Calculated properties

Crystal  Case  Method  Result
atomic Br adsorbed on Mo(110) precovered with 23.2 B per nm²  1.12 nm² cell  rev-vdW-DF2  net Bader charge of the adsorbate -0.39 e; ΔWF on adsorption -0.08 eV; harmonic ν_max of the adsorbate 216 cm^-1
Ru(CH2CHCHCH) adsorbed on Ru(10-11)  -  rev-vdW-DF2  net Bader charge of the adsorbate -0.39 e; ΔΦ_ads at an area of 0.93 nm² per adsorbate -0.74 eV; harmonic ν_max of the adsorbate 3090 cm^-1